First-principles data

compound	symmetry	system	method	remark	defect formation energy [eV]
MnPt2Ag	P4/mmm	neutral Pt-on-Ag antisite, 32-atom cell, from the pure elements	r²SCAN+rVV10	doubtful: it includes the strain energy of another functional's geometry	0.01
AgSnSb	F-43m	neutral H interstitial, 24-atom cell, from the pure elements	DFT (PBEsol)	-	0.96
Mn3Al2B2	Cmmm	neutral Al antisite on the Mn site (Al(Mn)) (6-fold site), 35-atom host supercell, chemical potentials taken from the elemental phases	r2SCAN meta-GGA	doubtful	1.74
Ga8P5Sb3	Pm	neutral Ga monovacancy (V(Ga)) (site 5 of 8), 32-atom host supercell, chemical potentials taken from the elemental phases	SevenNet-l3i5 (machine-learned potential)	-	2.32
PtCu3Al	R3m	neutral Pt antisite on the Cu site (Pt(Cu)) (next to 3 Al, 6 Cu and 3 Pt), 35-atom host supercell, chemical potentials taken from the elemental phases	r2SCAN meta-GGA	-	-1.03
CrPt6Sb	P4/mmm	neutral Pt monovacancy (V(Pt)) (next to 8 Pt and 4 Sb), 32-atom host supercell, chemical potentials taken from the elemental phases	DFT (PBEsol)	-	0.14
Sn2Si3	I-4m2	neutral Si monovacancy (V(Si)) (site 3 of 3), Si-rich case, periodic cell with 30 atoms	PET-OMat-S (machine-learned potential)	-	1.41
Ca5VO6	C2/m	neutral O monovacancy (v(O)) (site 2 of 2), 36-atom host supercell, chemical potentials taken from the elemental phases	r2SCAN meta-GGA	not the ground state	6.93